Computed values

Formula; Method; Remark; Result; measured
tetragonal WB(001) on half-Heusler LiAlGe(110); r²SCAN+rVV10; this method failed a lab check: work of separation; work of separation 2.10 J/m²; -
L12 HfIr3(100) on rock-salt PaAs(100); r²SCAN+rVV10; -; "work of separation 5.12 J/m²; shortest nearest-neighbour distance across the interface 2.73 Å; work function difference (HfIr3 minus PaAs) 1.86 eV"; -
C15 ZrW2(100) on tetragonal BaMoO4(001); r²SCAN+rVV10; this method failed a lab check: work of separation; work of separation 2.31 J/m²; -
ZrN(110) (rock salt type) with a CuAu(101) overlayer; r²SCAN+rVV10; -; "work of separation 3.01 J/m²; interfacial work of adhesion (bounded above by 2γ of the metal) 2.81 J/m²; Young contact angle θ_Y 0 deg; equilibrium interface separation d_eq 2.18 Å"; -
tetragonal Ta2Se(001) on cubic InAs(110); r²SCAN+rVV10; this method failed a lab check: work of separation; work of separation 0.31 J/m²; -
double perovskite Ca3WO6(001) on hexagonal CuAlO2(10-10); r²SCAN+rVV10; -; "work of separation 1.18 J/m²; shortest nearest-neighbour distance across the interface 1.90 Å; interface dipole -1.08 eV"; -
P42/n Nb3Si(110) on R-3c AlF3(01-12); r²SCAN+rVV10; this method failed a lab check: work of separation; work of separation 1.09 J/m²; -
TiAl(101) on LaScO3(100) (orthorhombic perovskite structure); r²SCAN+rVV10; this method failed a lab check: a work of adhesion's change between two substrates; "work of separation 1.74 J/m²; interfacial work of adhesion (bounded above by 2γ of the metal) 1.74 J/m²; Young contact angle θ_Y 99 deg"; -
fcc Au(111) on β-Ta2N(0001); r²SCAN+rVV10; -; "work of separation 4.72 J/m²; shortest nearest-neighbour distance across the interface 2.79 Å; work function difference (Au minus Ta2N) 0.18 eV"; -
R-3m Ba3As2O8(0001) on R-3m YOF(0001); r²SCAN+rVV10; -; "work of separation 0.28 J/m²; shortest nearest-neighbour distance across the interface 2.75 Å; interface dipole -0.09 eV"; -
tetragonal Ni3P(101) on orthorhombic Si2N2O(010); r²SCAN+rVV10; this method failed a lab check: work of separation; work of separation 2.15 J/m²; -
Sb(0001) on YF3(111) (β-YF3 structure); r²SCAN+rVV10; this method failed a lab check: a work of adhesion's change between two substrates; "work of separation 0.27 J/m²; interfacial work of adhesion (bounded above by 2γ of the metal) 0.27 J/m²; Young contact angle θ_Y 95 deg"; -
P63/mmc Hf3Al3C5(0001) on C2/m NbTe2(20-1); r²SCAN+rVV10; -; "work of separation 1.67 J/m²; shortest nearest-neighbour distance across the interface 2.71 Å; work function difference (Hf3Al3C5 minus NbTe2) -1.07 eV"; -
Pm-3n Mo3Ge(110) on P-4m2 AlInP2(100) [zincblende (110)]; r²SCAN+rVV10; this method failed a lab check: work of separation; work of separation 3.40 J/m²; -
P-6m2 ZrTe(10-10) on Pbam PbZrO3(001); r²SCAN+rVV10; this method failed a lab check: work of separation; work of separation 0.37 J/m²; -
Ti-ended Ti2GaC(0001) (211 MAX type) with an Ag(001) overlayer; r²SCAN+rVV10; -; "work of separation 3.10 J/m²; interfacial work of adhesion (bounded above by 2γ of the metal) 2.59 J/m²; Young contact angle θ_Y 0 deg; equilibrium interface separation d_eq 2.29 Å"; -
Ru(0001) on La2SiO5(100) (X1 oxyorthosilicate structure); r²SCAN+rVV10; this method failed a lab check: a work of adhesion's change between two substrates; "work of separation 1.09 J/m²; interfacial work of adhesion (bounded above by 2γ of the metal) 1.09 J/m²; Young contact angle θ_Y 132 deg"; -
Cm B4C(010) on P4/nmm BaHCl(001); r²SCAN+rVV10; -; "work of separation 0.27 J/m²; shortest nearest-neighbour distance across the interface 2.52 Å; interface dipole 0.17 eV"; -
Mo2N(101) (anti-anatase type) with a Cd(0001) overlayer; r²SCAN+rVV10; -; "work of separation 1.98 J/m²; interfacial work of adhesion (bounded above by 2γ of the metal) 0.92 J/m²; Young contact angle θ_Y 0 deg; equilibrium interface separation d_eq 2.10 Å"; -
C40 NbGe2(10-10) on tetragonal ZnCN2(110); r²SCAN+rVV10; this method failed a lab check: work of separation; work of separation 1.02 J/m²; -
C2/c Pd5B2(100) on Pnna SnWO4(010); r²SCAN+rVV10; this method failed a lab check: work of separation; work of separation 1.43 J/m²; -
BN(110) (zinc blende structure) with a Ni(111) overlayer; r²SCAN+rVV10; this method failed its lab check; "work of separation 2.10 J/m²; interfacial work of adhesion (bounded above by 2γ of the metal) 2.10 J/m²; Young contact angle θ_Y 99 deg"; Ni on BN (cubic): work of adhesion = 0.465 J/m² (polycrystal, liquid metal, high pressure high temperature contact, from solidified droplets, wetting angle)
rock-salt LiI(100) on cubic InAs(100); r²SCAN+rVV10; -; "work of separation 0.53 J/m²; shortest nearest-neighbour distance across the interface 2.72 Å; interface dipole -0.37 eV"; -
rhombohedral GeSb2Te4(0001) on rhombohedral MgTiO3(0001); r²SCAN+rVV10; -; "work of separation 0.37 J/m²; shortest nearest-neighbour distance across the interface 3.08 Å; interface dipole -0.22 eV"; -